When a Ga_Zn center in RbZn₂BO₃Br₂ (R32) (1 of 8 replaced) is calculated with HSE06 hybrid DFT, the lattice constant a is 4.967 Å, the lattice constant c is 30.55 Å, the mean distance from the doped site to its 3 nearest neighbours is 1.978 Å and the change in volume per atom is 1.437 %.
We ran WC on a (112̄0) slab of MgZn₂P₂ (magnesium zinc phosphide) (P3̄m1) (7.8-Å-thick slab) and found that its ionization potential is 4.6 eV.
We ran r2SCAN meta-GGA on the Ti-Cu compound Ti₅Cu (Cmmm) and found that its density of states within about 0.4 eV of the Fermi level is 1.366 states/eV per atom.
When Eu substituting for La in delafossite LaCuO2 (R-3m) (1 in 8) is calculated with HSE06 hybrid DFT, the substitution energy is 1.5 eV.
When SrPbTe2 (P-31m) is calculated with N12, the energy of mixing from SrTe and PbTe in the P63/mmc structure is -0.199 meV/atom.
When NiB₄ (nickel boride) (R3̄m) is calculated with PET-OMat-S (machine-learned potential), the lowest optical phonon at the zone centre (negative if imaginary) is 265.6 cm⁻¹.
When Sr2PdIn2Sn4 (I4/mmm) is calculated with HSE06 hybrid DFT, the density of states within about 0.4 eV of the Fermi level is 0.430 states/eV per atom.
When a neutral In-on-Sr antisite (17-fold site) in Sr3Ag2In9 (C2/m) (28-atom cell) is calculated with DFT (PBEsol), the density of states within about 0.4 eV of the Fermi level is 0.327 states/eV per atom.
When a neutral O interstitial in KH4MnO2Cl3 (P-1) (44-atom cell) is calculated with HSE06 hybrid DFT, the calculated widest gap near the Fermi level is 4.679 eV, the calculated gap between filled and empty levels is 4.679 eV, the net spin moment of the cell is 20 μB and the largest spin moment on one atom is 4.589 μB.
When an atomically thin sheet of HgPF₆Br (P1) (1-layer-thick film) is calculated with rVV10 (remark: doubtful), the electron affinity is 7.6 eV.
We ran DFT (PBEsol) on a H_O center (site 3 of 3) in Ta₂O₅ (tantalum oxide) (Cmmm) (10% H substitution) (remark: doubtful: the moment doesn't fit the electron count, so bands are partly filled on this k-mesh) and found that its net spin moment of the cell is 0.828 μB and its largest spin moment on one atom is 0.138 μB.
When a (101) slab of MgLa₂N₂ (magnesium lanthanum nitride) (I4/mmm) (10.8-Å-thick slab) is calculated with HSE06 hybrid DFT, the density of states within about 0.2 eV of the Fermi level is 0.385 states/eV per atom.
We ran HSE06+D3 on ZrOHBr (R3m) and found that its volume is 15 Å³ per atom.
We ran r2SCAN meta-GGA on Al substituting for Pt in PtTe2 (P-3m1) (1 in 9) and found that its substitution energy is 0.1 eV.
When Sr2LaLuF10 (C2) is calculated with SevenNet-0 (machine-learned potential) (remark: doubtful: the cell and its end members may not have kept one structure), the energy of mixing from SrLuF5 and SrLaF5 in the C2/c structure is 11.21 meV/atom.
We ran optB88-vdW on Sb substituting for Te (site 2 of 2) in Ba4SeTe3 (Pmmm) (1 in 12) and found that its net spin moment of the cell is 0.999 μB and its largest spin moment on one atom is 0.239 μB.
We ran r2SCAN meta-GGA on a (001) slab of Sc₆Ru₅Ge (scandium ruthenium germanide) (Immm) (6.7-Å-thick slab) and found that its mean distance to the nearest neighbour is 2.723 Å, its distance between the film's outermost nuclei is 4.694 Å and its shortest distance between two atoms is 2.666 Å.
When a sheet of Sn2S3Se (Cm) (2 layers) is calculated with rev-vdW-DF2 (remark: doubtful), the electron affinity is 5.7 eV.
We ran r2SCAN+D3(BJ) on P substituting for S (site 5 of 10) in W4MoS10 (R3m) (1 in 30) and found that its substitution energy is 1.9 eV.
We ran r2SCAN meta-GGA on the (110) L21 MnPd₂Sn surface (8.9-Å-thick slab) and found that its net moment is 1.1 μB per atom.
When a (110) slab of V-Pt-Pd compound VPt₄Pd₂ (C2/m) (10.5-Å-thick slab) is calculated with PET-MAD-S 1.6 (machine-learned potential), the surface energy is 2.0 J/m².
We ran DFT (PBEsol) on a Nb_Re center in Li₂ReO₃ (lithium rhenium oxide) (R3̄c) (1 of 8 replaced) (remark: doubtful) and found that its density of states within about 0.4 eV of the Fermi level is 0.241 states/eV per atom, its spin polarisation near the Fermi level is -18.24 %, its net spin moment of the cell is 2.026 μB and its largest spin moment on one atom is 1.099 μB.
We ran r2SCAN+D3(BJ)-ATM on the Zr-Au compound ZrAu₄ (I4/mmm) (remark: doubtful: a reported test of magnetic order or of stability may not show what is said of it) and found that its volume is 18 Å³ per atom.
We ran r2SCAN meta-GGA on a (112̄0) slab of Mn-Fe-Co compound Mn₂Fe₄Co (R3m) (3.6-Å-thick slab) and found that its net moment is 3.1 μB per atom.